formula, case, method, remark, transition level above valence band of amorphous InGaZn4O7 (+1/0) [eV]
Sn_Zn near the a-Al2O3/a-InGaZn4O7 interface, "2.7 Å into the amorphous InGaZn4O7 from interface 2, at a site bonded to 4 O", TASK, one site in one model; a metastable level in HSE06; the glass itself may hold the carrier; not converged with the cell's size; the same calculation in HSE06 missed its lab check, 0.74